| Crystal | Space group | Case | Method | Remark | Electronic DOS in a window of about ±0.4 eV centered on the Fermi energy [states/eV per atom] |
|---|---|---|---|---|---|
| tetragonal RhCoP | P4/nmm, No. 129 | neutral Va(Co) defect, supercell of 24 atoms | SOGGA | - | 0.840 |
| NiAs-type SnCu | - | As(Cu) defect, 1/16 substitution | DFT-r2SCAN | - | 0.342 |
| trigonal Pd6Sn2P | P31m, No. 157 | neutral Va(Pd) defect (10-fold site), supercell of 27 atoms | rev-vdW-DF2 | - | 0.296 |
| monoclinic BaPt4Pd8 | C2/m, No. 12 | neutral Ar(i) defect, supercell of 26 atoms | DFT-PBEsol | - | 1.107 |
| tetragonal MgLa2Pd2 | P4/mbm, No. 127 | - | DFT-PBEsol | - | 0.688 |
| tetragonal molybdenum digermanide | - | - | DFT (LDA) | - | 0.268 |
| trigonal CoAl2F9 | P-3m1, No. 164 | - | DFT-r2SCAN | doubtful: the run may have ended in a false, metastable or unconverged electronic or spin state | 0.228 |
| hexagonal LaCu2Al3 | P6/mmm, No. 191 | - | r²SCAN+rVV10 | - | 0.289 |
| WMn2Si | Fm-3m | - | DFT-r2SCAN | - | 0.426 |
| orthorhombic Sc2Pt5Ge | Pbam, No. 55 | Hf(Sc) defect, 1/8 substitution | r²SCAN+D3(BJ) | - | 0.542 |
| La5AuSn2 | Pbam | Ge substituting for Sn, 1 in 8 | DFT-HSE06 | - | 0.678 |
| monoclinic Ta4VGe3 | C2/c, No. 15 | neutral Ge(Ta) defect, supercell of 32 atoms | DFT-HSE06 | - | 0.387 |
| trigonal HfZr3Se6Te2 | P3m1, No. 156 | S(Se) defect (site 2 of 6), 1/24 substitution | HSE06+D3(BJ) | - | 0.121 |
| HfPd9Zn2 | P4/mmm | In substituting for Zn, 1 in 4 | DFT-PBEsol | - | 0.755 |
| trigonal W2TiMoTe8 | P3m1, No. 156 | - | HSEsol | - | 0.122 |
| monoclinic Mo3Al8 | C2/m, No. 12 | Au(Al) defect (site 4 of 4), 1/24 substitution | optB88-vdW | - | 0.334 |
| C54 titanium disilicide | Fddd, No. 70 | Ca(Ti) defect, 1/12 substitution | DFT-HSE06 | - | 0.316 |
| rhombohedral LaCr6S8 | R-3, No. 148 | Se(S) defect (3-fold site), 1/16 substitution | revTPSS | - | 0.429 |
| rhombohedral Sr2PdZnAl6 | R-3, No. 148 | Pb(Al) defect, 1/24 substitution | AM05 | - | 0.321 |
| monoclinic Sc6IrAg5 | C2/m, No. 12 | neutral Va(Ag) defect (site 1 of 3), supercell of 36 atoms | optPBE-vdW | - | 0.895 |
| hexagonal Ti6FeGe2 | P-62m, No. 189 | - | DFT-r2SCAN | - | 0.964 |
| tetragonal Ta2Mo | I4/mmm, No. 139 | neutral Ta(Mo) defect, supercell of 27 atoms | DFT-PBEsol | - | 0.958 |
| tetragonal Au2Ag | I4/mmm, No. 139 | neutral O(i) defect, supercell of 27 atoms | DFT-PBEsol | doubtful | 0.244 |
| monoclinic Sc3Hf2N4 | C2/m, No. 12 | - | DFT-r2SCAN | - | 0.330 |